Calculated properties

Crystal, Space group, Case, Method, Remark, Change in the rigid work of separation per Sc atom (from the pure crystal's) [eV], "Peak traction (in rigid separation, estimated at r2SCAN's peak opening) [GPa]", "Relative change in the peak traction (from the pure crystal's, estimated at r2SCAN's peak opening) [%]"
cubic CoSi₂ (cobalt disilicide), "Fm3̄m, cubic", "cleavage along a (111) plane doped with Sc at Co sites, fluorite-type structure, 2.05 Sc per nm² (1 per 4 primitive surface cells), charge-neutral cell, cleaved between atomic planes 1.53 Å apart, Si-terminated on both sides", RPBE on rescaled r2SCAN geometries, not checked against measurements, -1.14, 23.1, -8.2